* amorphous SiO2 surface bearing 4.1 OH groups per nm², reaction Hhfac → hfac* + H* (by O-H scission, opening one of the surface's Si-O bonds; Hhfac = hexafluoroacetylacetone (enol)), 1.45 nm² surface unit cell: HSE06-D3(BJ)//r²SCAN+rVV10 (remark: r2SCAN+rVV10 missed its lab check on barriers; one patch of a glass that a learned potential made; the slab has a lower form) reaction barrier from the adsorbed state 1.17 eV, apparent activation energy relative to the separated reactants 0.33 eV
* hydroxylated β-Ga2O3(010) at a terminal OH coverage of 5.8 nm⁻² and a bridging OH coverage of 5.8 nm⁻²: r²SCAN ΔSCF on r²SCAN+rVV10 geometries (remark: its lab check passed, but had no case like this) bulk-like O 1s binding energy at about 6 Å depth (vacuum-level reference, calibrated using one measured line) 535.74 eV
* AlN [P63mc], ordered alloy with B on 1 of 6 Al sites, wurtzite structure, neutral Al5BN6 cell of symmetry P31m, in tension along [0001], other stresses relaxed: r2SCAN meta-GGA (remark: on a coarse k-mesh that may miss the band edges) energy gap E_g at the strain where the r2SCAN stress is largest (top of the filled states to bottom of the empty states, vanishing if the solute adds free electrons or holes) 4.44 eV
* MoO(C2H5)Cl2* + H* -> MoOCl2* + C2H6* on Mo (110): harmonic transition-state theory on r²SCAN+rVV10//rev-vdW-DF2 (remark: the same calculation in rev-vdW-DF2 missed its lab check on barriers; the saddle is only one stage's, and another may be higher; DFT didn't follow the whole path) 200 °C forward rate constant per site at unit coverages, log10(k/s⁻¹) -3.2, 300 °C forward rate constant per site at unit coverages, log10(k/s⁻¹) -0.4, 400 °C forward rate constant per site at unit coverages, log10(k/s⁻¹) 1.6, base-10 logarithm of the per-site reverse rate constant in s⁻¹ at 300 °C and unit coverages 4.5
* β-Si3N4 [P63/m, #176], phosphorus-vacancy pair (P_{Si}–V_{Si}), lowest-energy configuration for each charge state: DD-r²SCAN (remark: not checked against measurements) ΔV_rel (q = -3, E_F = E_V) 3.1 Å^3, relaxation volume ΔV_rel of the -3 charge state, Fermi energy at the conduction band edge -3.6 Å^3, ∂E^f/∂ε_biax, (001) plane, tensile ε > 0, q = -3, E_F = VBM -76 meV/%, strain derivative of the defect formation energy for uniaxial stress along [100] (tensile strain positive), charge state -3, E_F at the VBM, minimum over defect orientations -141 meV/%, upper limit over orientations of the formation energy vs. tensile strain slope, uniaxial stress along [100], charge -3, Fermi energy at the valence band edge 105 meV/%
* reaction SiH3N(CH3)2(a) → SiH2N(CH3)2(a) + H(a) on PtSi(011), Si termination, b < a < c axis convention: rev-vdW-DF2 (remark: not checked against measurements) reaction energy with each species adsorbed separately -1.08 eV
* Sb_Si in δ-Ni2Si(100) (Ni termination, depth 0.6 Å), lattice parameters b < a < c, Sb moves off the lattice site on relaxation: RPBE on rescaled rev-vdW-DF2 geometries (remark: the same calculation in rev-vdW-DF2 missed its lab check on pure metals; the clean slab may be magnetic) E_form(Sb_Si) with respect to SbH3(g) − 3/2 H2(g) and solid Si -1.04 eV
* one Sn atom on defect-free freestanding single-layer 1T-PtS2: RPBE on r²SCAN+rVV10 geometries (remark: not checked against measurements) penetration barrier through the sheet from the most stable site 2.92 eV
* low-density non-crystalline InGaZnO4 (mass density 5.53 g/cm³), Ga atom (neighbours O at 1.83, 1.83 and 1.86 Å; H at 1.63 Å; nearest metal Zn at 3.09 Å; 1.63 Å from the defect) at an O vacancy holding two H (charge 0; as two H on metals; the missing O was bonded to 1 Ga and 2 Zn; nearest metals Zn at 1.7 Å, Ga at 2.2 Å, Zn at 2.6 Å, Zn at 3.3 Å and Ga at 3.7 Å): r²SCAN ΔSCF (remark: not checked against measurements; a learned potential made the glass; includes a lasting rearrangement of the glass) Ga 2p XPS binding energy shift vs. the mean over Ga atoms in the defect-free film -0.40 eV
* Cl-terminated Ge(100)-(2×1), one Cl per dimer atom, etch step (*Ge)GeCl3 + HCl(g) → *GeH + GeCl4(g) (HCl breaking the last Ge-Ge back bond; once the site has reacted with 2 HCl), surface unit cell of 1.28 nm²: r²SCAN+rVV10 (remark: includes the strain of a crowded layer; its electronic state is in doubt; the saddle covers only a later part of the step; the saddle may be that of another motion) r(Ge-Cl) at the TS, bond formed 3.10 Å, r(Ge-H) at the TS, bond formed 2.37 Å, Cl-H separation at the saddle point (bond broken in the reaction) 1.32 Å, r‡(Ge-Ge), bond cleaved in the reaction 6.60 Å, lower bound on the barrier's imaginary frequency along the reaction coordinate at the transition state 16 1/cm
* amorphous In-Zn oxide (In:Zn = 1:1), Zn atom (bonded to 4 O at 1.88 to 2.02 Å), defect-free, quenched sample 3: LAK on r²SCAN geometries (remark: such values missed their lab check; a learned potential made the glass; the sign means little, as η is near 1) electric quadrupole interaction constant C_Q(⁶⁷Zn) 16.1 MHz
* HF-exposed fluorinated α-Al2O3(0001) (starting surface 15.3 bridging F/nm², HF uptake 0.7 per nm²), surface unit cell of 1.37 nm²: rev-vdW-DF2//r²SCAN+rVV10 change in vacuum level on surface modification, aligned to the potential in the slab interior 0.44 eV
* single aluminum atom adsorbed on the La-terminated (100) facet of Al2La in the C15 phase, most stable termination, unreconstructed: GGA-PBEsol (remark: the same calculation in r2SCAN missed its lab check on pure metals' adatoms; this ideal face wouldn't be stable in equilibrium) migration energy along the slower of two perpendicular surface directions 0.99 eV, activation barrier for surface hopping along the faster of two axes at right angles 0.51 eV
* a free-standing (112) film of 8 cation layers cut from tetragonal (P42/nmc) ZrO2, indexed on a 3.6 × 3.6 × 5.2 Å cell, with 3 HCl taken up on each face per 37 Å² cell: one-shot HSE06 on r²SCAN+rVV10 orbitals and geometries (remark: not checked against measurements; it may have no barrier to the lower form; sensitive to the arrangement of H; only metastable; the k-mesh can miss a band edge) E_vac − E_VBM averaged over both surfaces 8.84 eV, mean electron affinity of the two faces 3.65 eV, calculated band gap (counting any surface states) 5.19 eV
* the gas-phase reaction SiF3(NiPr2) → SiF3(NHiPr) + propene: transition-state theory on ωB97M(2)//PBE0-D3(BJ) (remark: not checked against measurements) log10(k∞/s⁻¹) at 200 °C -19.1, log10(k∞/s⁻¹) at 300 °C -13.4, log10(k∞/s⁻¹) at 400 °C -9.4
* 4H-SiC, interstitial platinum atom, total magnetic moment 0 μB for q = 0 and 1 μB for q = -1: r²SCAN + one-dimensional multiphonon theory with HSE06 coupling (remark: such values missed their lab check badly, and real capture can be far faster) direct MPE electron capture cross section at room temperature (initial charge 0) 3.9e-15 cm²